First-principles data

[PBEsol on rescaled r²SCAN geometries] Rh (Fm-3m), freestanding 1.76-nm-thick (111)-oriented thin film, 8 layers of atoms, upper face decorated with ordered fluorine adatoms (8 nm⁻²), J ∥ [1-21], T = 300 K (remark: not checked against measurements; for the clean film: the relaxation wasn't fully converged; for the clean film: functionals differ widely on its moments): ratio to the clean film's ballistic conductance (along the same crystal direction) = 0.935
[PBEsol on rescaled r²SCAN geometries] AlNi (Pm-3m), freestanding 0.72-nm-thick (100)-oriented thin film, 5 atomic layers thick, Al-terminated top and bottom, top side covered with 6.1 ordered Cl adatoms per nm², current in the [010] direction at 300 K (remark: not checked against measurements; for the clean film: a slightly lower magnetic state may exist): ratio to the clean film's ballistic conductance (along the same crystal direction) = 0.640